Simulation summary

Within r2SCAN, Li6Ti12Cu2B32Br [R-3m] is found to have a magnetic moment of 0.00 μ_B/atom.

Within r2SCAN, SrNi2B2C [I4/mmm] is found to have a G of 72 GPa and an elastic modulus (E) of 187 GPa.

Ac2Pd5Au [P4/mmm] was studied in r2SCAN, where its bulk modulus B_0 equals 106 GPa.

Within HSE06, HfZrO4 [Cmmm] is found to have a calculated min. direct gap of 5.30 eV.